a 3-atom Mg cluster on TiN(111), with a full layer of NH in the places of the next N, unreacted with the surface by PBEsol (remark: the same calculation in r2SCAN+rVV10 missed its lab check; an idealized termination) -> energy of the heaped or upright form less the flat-lying form 0.85 eV
supported Ta_3 cluster on bare β-phase Si₃N₄(0001), adsorbed without reacting with the surface by PBEsol (remark: the same calculation in r2SCAN+rVV10 missed its lab check; rests on an intact structure that is metastable against reacting with the surface; the surface is metastable, as it has a lower form) -> energy of the heaped or upright form less the flat-lying form 4.08 eV
Bi_3/InP(110) (clean surface), adsorbed without reacting with the surface by PBEsol (remark: the same calculation in r2SCAN+rVV10 missed its lab check) -> energy of the heaped or upright form less the flat-lying form 0.68 eV
Zn_5 cluster on bare TaN(100) with a distorted cubic structure of the substrate, adsorbed without reacting with the surface by PBEsol (remark: the same calculation in r2SCAN+rVV10 missed its lab check; a larger cell may hold a lower, longer shape; a soft, vacancy-free slab, unlike the real crystal) -> energy of the heaped or upright form less the flat-lying form 0.48 eV